First-principles data

Q: What does HSE03 give for a (11-20) slab of zirconium tantalum tungsten carbide (ZrTa2WC4) (R3m) (4.7-Å-thick slab)?
A: The near-Fermi-level density of states (DOS, window half-width ≈ 0.2 eV) is 0.373 states/eV per atom.

Task: estimate the HSE result for BaCaAu2 (Fm-3m).
Answer: near-Fermi-level density of states (DOS, window half-width ≈ 0.2 eV) 0.522 states/eV per atom and mean Fermi velocity ⟨v_F⟩ 6.801 10⁵ m/s

Q: What does PBEsol+DMFT give for a (1 1 0) slab of Co3PdNi2 intermetallic (P4/mmm) (3.5-Å-thick slab)?
A: The maximum PM-phase persistent d-shell moment is 1.794 μ_B and the largest instantaneous d-shell moment m_inst is 1.938 μ_B.

Q: What does HSE give for O(P) (site 5 of 5) in Ga5Al3P5As3 (Pm) (substitution level 1/10)?
A: The theoretical largest energy gap near the Fermi level is 0.359 eV, the theoretical energy gap between occupied and unoccupied states is 0.359 eV, the total spin moment m_s of the cell is 1 μ_B and the max. atomic spin moment m_s is 0.268 μ_B.

Task: estimate the r2SCAN+D4 result for the (110) surface of InGaNAs (Pmc21) (9.9 Å film).
Answer: ionization potential 5.34 eV

Task: estimate the r2SCAN+D3(BJ) result for F(N) (next to 4 Hf and 2 Zr) in hafnium zirconium titanium nitride (HfZr3TiN5) (I4mm) (substitution level 1/25).
Answer: near-Fermi-level density of states (DOS, window half-width ≈ 0.4 eV) 0.365 states/eV per atom

Task: estimate the GAM result for the B2 RhGa(1 1 0) surface (6.4-Å-thick slab).
Answer: work function Φ 4.54 eV

Q: What does HSE give for a (1 1 0) slab of MnFeGa intermetallic (I4mm) (5.5-Å-thick slab) (remark: doubtful: the result may owe much to the strain of another method's geometry)?
A: The work function Φ is 4.34 eV.

Task: estimate the r²SCAN result for the (010) surface of MgCdTe2 (C2/m) (10.5 Å film).
Answer: mean nearest-neighbour (NN) spacing 2.884 Å, film thickness t from the outermost nuclear positions 8.664 Å and shortest interatomic distance 2.752 Å

Q: What does r²SCAN give for neutral V(Zn) (site 1 of 7) in Au3Zn13 intermetallic (Amm2) (32-site supercell, μ_Zn at the Zn-rich limit) (remark: doubtful)?
A: The ΔE_f is 0.12 eV.

Task: estimate the HSE result for the Cd5SSeTe3(0 1 0) surface (Cm) (8.9-Å-thick slab).
Answer: theoretical band gap 2.26 eV

Q: What does PET-OMat-S (machine-learned potential) give for silver silicide (Ag4Si) (P-421c)?
A: The bulk modulus is 70 GPa.

Task: estimate the DFT-LDA result for the (100) surface of Mg8Bi (I4/mmm) (9.7 Å film).
Answer: near-Fermi-level density of states (DOS, window half-width ≈ 0.2 eV) 0.449 states/eV per atom

Q: What does optB86b-vdW give for neutral V(Al) (next to 4 P) in GaAl2P2Sb (Imm2) (30-atom supercell, elemental reference states) (remark: doubtful: it includes the strain energy of another functional's geometry)?
A: The ΔE_f is 4.00 eV.

Q: What does HSE give for Sc(Cu) in stannite-type Cu2CdSnSe4 (substitution level 1/10)?
A: The theoretical energy gap between occupied and unoccupied states is 0.000 eV.

Task: estimate the r2SCAN+D3(BJ) result for F(B) in platinum boride (Pt2B) (P63/mmc) (substitution level 1/8).
Answer: near-Fermi-level density of states (DOS, window half-width ≈ 0.4 eV) 0.422 states/eV per atom